* ordered Ta0.5Nb0.5P [Pm, no. 6]: PBEsol mean atomic volume 17.5 Å³ per atom